First-principles data

- gaseous YCl2I, name: dichloroiodoyttrium: ωB97M-V//ωB97X-D3(BJ) contribution of yttrium 4d atomic orbitals to the molecular orbital holding the excess electron in the relaxed anion 41 %, contribution of yttrium 5s atomic orbitals to the molecular orbital holding the excess electron in the relaxed anion 40 %, proportion of the added electron's orbital lying outside the occupied shells of the free atoms at the optimized anion geometry 18 %, root-mean-square orbital radius r_rms of the excess electron (relaxed anion) 2.1 Å